We ran r2SCAN+rVV10, against HSE06's band edges on bismuth at the sulfur position ($\mathrm{Bi_{S}}$) in 1T-ZrS$_2$ and found that its donor level below the CBM is 0.52 eV, its acceptor transition level relative to the valence band maximum is 1.22 eV and its min(E$_T$ − E$_V$, E$_C$ − E$_T$) for the deepest defect level is 0.76 eV. We ran r²SCAN on AgHg$_2$InTe$_4$ (I$\bar{4}$2m) and found that its modulus of rigidity (G) is 14 GPa and its Young's modulus is 37 GPa. When Li$_4$Ca$_2$MgSi$_2$N$_6$ (C2/m) is calculated with r2SCAN+rVV10, the elongation of the equilibrium morphology is 1.01, the flatness of the equilibrium crystal shape is 1.384, the percentage area of the main crystallographic form in the equilibrium habit is 35 %, the area-weighted mean surface energy from the Wulff construction is 1.30 J/m², the 5 nm particle formation energy is -1.068 eV/atom and the sphericity of the equilibrium crystal shape is 0.88. We ran the study of a defect (r2SCAN, against HSE06's band edges) on an interstitial fluorine atom ($\mathrm{F_{i}}$) in Y$_3$Ga$_5$O$_{12}$ (Ia$\bar{3}$d) and found that its energy of formation of the defect with the Fermi energy at the gap centre, in the growth limit that favours it is 2.83 eV and its formation energy of interstitial F at mid-gap, referenced to elemental F is -0.33 eV. We ran HSE on MgZn2P2 (P-3m1) and found that its computed smallest valence-to-conduction band separation at the same k-point is 2.20 eV. When the (110) surface of Ge2SeS (Pmc21) is calculated with r2SCAN+rVV10, the surface formation energy is 0.41 J/m². When Ag$_2$HgGeSe$_2$S$_2$ (C2) is calculated with r²SCAN, the modulus of rigidity (G) is 14 GPa and the Young's modulus is 39 GPa. We ran r²SCAN on NaLaTiO4 (P4/nmm) (no spin) and found that its B$_0$ is 123 GPa. We ran r²SCAN on Zn$_3$BeS$_4$ (R3m) and found that its enthalpy of formation is -1.01 eV/atom. When Sr$_7$PdSn$_8$F$_{48}$ (Fm$\bar{3}$m) is calculated with r2SCAN0 (remark: the magnetic order is undecided), the total magnetic moment per atom is 0.03 μB per atom. We ran r²SCAN on Co$_2$Al$_3$ (I4/mmm) and found that its enthalpy of formation is -0.46 eV/atom. We ran r²SCAN on NaSi (C2/c) and found that its static dielectric constant for point-charge screening is 14.2. When Na$_4$MgSi$_2$Se$_6$ (C2) is calculated with the study of doping limits (r2SCAN, against HSE06's band edges), the upper limit of the Fermi level under n-type doping, measured down from the CBM is 1.828 eV and the E$_F$ − E$_V$ at the p-type doping limit is 0.68 eV. We ran r2SCAN, averaged at 300 K, over all directions on CaZn$_4$O$_5$ (P3m1) and found that its direction-averaged hole mass is 2.08 m0. We ran r²SCAN on La$_3$Au$_3$Bi$_4$ (I$\bar{4}$3d) and found that its B$_0$ is 70 GPa. We ran r²SCAN on MnCo$_3$Ga$_2$ (P4/nmm) and found that its total magnetic moment per atom is 0.00 μB per atom. We ran HSE on NaBiO$_2$ (C2/c) and found that its enthalpy of formation is -1.31 eV/atom. We ran HSE on BaSn(BO$_3$)$_2$ (R$\bar{3}$) and found that its computed E$_g$ is 5.71 eV. We ran r²SCAN on the (101) surface of TaNb2Ru3 (Pmma) and found that its work function Φ is 4.00 eV. We ran r²SCAN on the (201) face of Ta$_5$Ni (C2/m) (non-spin-polarized) and found that its surface formation energy is 2.58 J/m². When ordered Ca$_4$Ga$_{0.25}$Al$_{5.75}$O$_{13}$ (I$\bar{4}$) is calculated with HSE, the computed SOC-corrected band gap is 5.52 eV. We ran r2SCAN+U on Mn$_{16}$TeO$_{31}$ (Cm) and found that its V/N is 10.0 Å³/atom. When PdAu (R$\bar{3}$m) is calculated with RPBE (remark: on (01−12)), the double-layer capacitance (RPBE) is 13.8 μF/cm² and the PZC (RPBE) is 0.46 V. We ran HSE on Li$_2$ZnSiTe$_4$ (I$\bar{4}$2m) and found that its V/N is 28.9 Å³/atom.